Calculated properties

| crystal | case | functional | remark | mean length of its Hf-O bonds to the surface before the kick [Å] | mean length of its Hf-Cl bonds to the surface before the kick [Å] | QTAIM charge of the kicked Hf atom prior to the kick [e] | mean Bader charge ⟨q_Cl⟩ of its bonding partners before the recoil [e] | mean Bader charge ⟨q_O⟩ of its bonding partners before the recoil [e] |
|---|---|---|---|---|---|---|---|---|
| bare amorphous HfO2 plus 2.5 HCl/nm² | recoil ejection of Hf from the surface, outward kick perpendicular to the surface on the Hf atom (5 Hf-O plus 2 Hf-Cl surface bonds, 1.56 Å below the top atom), 1.19 nm² supercell at 0 K | r²SCAN | a learned potential made the glass | 2.10 | 2.96 | 2.57 | -0.69 | -1.30 |